[GFN1-xTB (tight binding)] GeTi3O8 (space group P312), -4.5% uniaxial strain along [0001], other dimensions held (remark: without LO-TO splitting): highest-frequency Γ mode without LO–TO splitting = 961 cm⁻¹
[DFT (PBEsol)] InGaAl2NAs3 (space group Amm2, no. 38): DOS near EF (about ±0.2 eV) = 0.174 states/eV per atom